r2SCAN meta-GGA run on cobalt phosphide Co3P (space group I-4) finished: bulk modulus = 213 GPa
r2SCAN meta-GGA run on Hf6N5 (space group C2/m) finished: bulk modulus = 250 GPa
r2SCAN+U run on lithium nickel manganese oxide Li4Ni3Mn3O12 (space group P-1) finished: bulk modulus = 107 GPa
r2SCAN+rVV10 run on ZnAlSbTe (space group R3m) finished: bulk modulus = 54 GPa
r2SCAN+U run on Ba3Cr4Sb(PO4)8 (space group P1) finished: bulk modulus = 66 GPa
r2SCAN meta-GGA run on Na3Ba7Ir2 (space group Cmmm) finished: bulk modulus = 14 GPa
r2SCAN+rVV10 run on Sr3Cu11 intermetallic (space group Immm) finished: bulk modulus = 66 GPa
r2SCAN meta-GGA run on Tl2HfF6 (space group P-3m1) finished: bulk modulus = 30 GPa
r2SCAN meta-GGA run on Ba2Ag2Sn intermetallic (space group Immm) finished: bulk modulus = 38 GPa
r2SCAN meta-GGA run on Y2MgNi2 intermetallic (space group P4/mbm) finished: bulk modulus = 74 GPa
r2SCAN meta-GGA run on Y6Mg5Sn (space group Cmmm) finished: bulk modulus = 48 GPa
r2SCAN+D4 run on Si8Te7S (space group P-1) finished: bulk modulus = 21 GPa
DFT (PBEsol) run on scandium thallium boride Sc3TlB (space group Pm-3m) finished: bulk modulus = 82 GPa
r2SCAN+rVV10 run on silver zinc fluoride AgZn2F5 (space group Cmcm) finished: bulk modulus = 74 GPa
r2SCAN meta-GGA run on Pd8Au3 intermetallic (space group C2/m) finished: bulk modulus = 175 GPa
r2SCAN meta-GGA run on La4PdCu3 intermetallic (space group Pm) finished: bulk modulus = 56 GPa
r2SCAN meta-GGA run on strontium iridium oxide SrIrO4 (space group C2/c) finished: bulk modulus = 74 GPa
r2SCAN meta-GGA run on MnCoGa intermetallic (space group P-3m1) finished: bulk modulus = 129 GPa
r2SCAN meta-GGA run on V2Ru3Si (space group P-3m1) finished: bulk modulus = 270 GPa
DFT (PBEsol) run on hafnium nitride Hf11N12 (space group P-1) finished: bulk modulus = 265 GPa
r2SCAN+rVV10 run on spinel CdGa2O4 finished: bulk modulus = 186 GPa
r2SCAN meta-GGA run on ErTaC2 (space group R-3m) finished: bulk modulus = 229 GPa
r2SCAN+rVV10 run on Hg3BeSe4 (space group I-42m) finished: bulk modulus = 59 GPa
r2SCAN+rVV10 run on magnesium cadmium sulfide Mg4CdS5 (space group P3m1) finished: bulk modulus = 61 GPa
r2SCAN meta-GGA run on GdNi2Ge2 (space group I4/mmm) finished: bulk modulus = 126 GPa
r2SCAN meta-GGA run on Re3Ni7 intermetallic (space group C2/m) finished: bulk modulus = 269 GPa
r2SCAN meta-GGA run on titanium niobium carbide TiNb3C3 (space group Pm-3m) finished: bulk modulus = 266 GPa
r2SCAN+U run on barium magnesium vanadium oxide BaMg2V2O8 (space group I41/acd) finished: bulk modulus = 93 GPa
r2SCAN meta-GGA run on Hf5Hg3 intermetallic (space group P4/mmm) finished: bulk modulus = 121 GPa
r2SCAN+rVV10 run on Y3Si6N11 (space group P4bm) finished: bulk modulus = 152 GPa
r2SCAN meta-GGA run on scandium platinum sulfide Sc7Pt2S2 (space group C2/m) finished: bulk modulus = 83 GPa
r2SCAN+rVV10 run on magnesium cadmium sulfide Mg3CdS4 (space group P-43m) finished: bulk modulus = 61 GPa